DFT results

crystal & symmetry & functional & shear modulus [GPa] & Young's modulus [GPa] \\
\hline
Ti3Ta2Re4Pd & P4/mmm, No. 123 & r²SCAN & 111 & 288 \\
IrSbTe & Pmn21, No. 31 & r2SCAN+rVV10 & 78 & 196 \\
MgGeO3 & Pnma & r2SCAN+rVV10 & 79 & 199 \\
skutterudite NiP3 & - & r²SCAN & 85 & 208 \\
Nb3Mo2Si3C & P63/mcm, No. 193 & r²SCAN & 120 & 308 \\
CsSc18As12Te9 & P-62m, No. 189 & r²SCAN & 19 & 48 \\
Fe3AlSi5 & Cmm2, No. 35 & r²SCAN & 130 & 317 \\
BaNiO3 & R-3m, No. 166 & r²SCAN & 47 & 124 \\
Na9Al3Sb2As4 & Ibam, No. 72 & r2SCAN+rVV10 & 13 & 33 \\
MnFe3CoAs4 & Cm & r²SCAN & 31 & 82 \\
Nb2Ni7 & C2/m, No. 12 & r²SCAN & 88 & 233 \\
CoO2 & I41/amd & r2SCAN+U & 67 & 169 \\